Crystal; Symmetry; Case; Method; Remark; Result
Ba2Li; I4/mcm; -; hybrid DFT (HSE06); -; ΔHf 0.03 eV per atom
cubic ZnNaLi2F6; #225; -; DFT (r2SCAN); -; volume per atom 12.9 A^3/atom
orthorhombic Ge2Sn4SiC; #38; -; DFT (PBEsol); doubtful: the cell and its end members may not have kept one structure; energy of mixing ΔE_mix (reference states: Ge2Si5C and Ge2Sn5C, both in space group Amm2) 26.75 meV per atom
trigonal NbTaSi2C4; #156; -; HISS+SOC; -; calculated bandgap energy 0.00 eV
trigonal In3Pd2; #164; uniaxially strained by -2% along [11-20]; HISS; -; calculated bandgap energy 0.00 eV
Zr3TiS8; R-3m; -; HSE06+D3(BJ); -; calculated smallest valence-to-conduction band gap at the same k-point 1.313 eV
tetragonal Sn3Mn4Ba4Ge; #107; -; HSEsol; not the ground state; magnetic moment per atom 1.63 μB per atom
trigonal Mg3STe2; #164; -; vdW-DF-cx; -; volume per atom 23.1 A^3/atom
tetragonal Fe3MoSi2; #123; uniaxially strained by +0.8% along [001]; DFT (PBEsol); -; min. optical phonon freq. at Γ (imag. as negative) 142.5 1/cm
rhombohedral Zn3MgS2Te2; #160; -; r2SCAN+SOC; doubtful: it includes the strain energy of another functional's geometry; ΔHf -0.78 eV per atom
tetragonal Al4Ir5Ta; #123; -; DFT (PBEsol); -; calculated bandgap energy 0.00 eV
orthorhombic TiZnO3; #36; -; DFT (PBEsol); doubtful; electron effective mass 2.08 mₑ